DFT results

When a neutral Te vacancy (site 4 of 8) in Hg5Zn3Te8 (space group P1, No. 1) (32 atoms per supercell, pure elements as reference) is calculated with r²SCAN+D3(BJ), the formation energy E_f is 1.5 eV.
When a neutral Pb vacancy in YbCuPbSe3 (space group Cmcm) (36-atom cell, from the pure elements) is calculated with DFT (PBEsol), the formation energy E_f is 1.9 eV.
When a neutral Ir antisite on the Mg site in MgIrRhAl (space group F-43m, No. 216) (32 atoms per supercell, pure elements as reference) is calculated with DFT (PBEsol), the formation energy E_f is 1.8 eV.
We ran DFT (PBEsol) on a neutral Ti vacancy in Ba3Ti2PbO9 (space group Amm2) (30-atom cell, from the pure elements) and found that its formation energy E_f is 14.8 eV.